Simulation summary

PBEsol run on LiPF6 (Fm-3m) finished: average volume per atom = 12.3 Å3/atom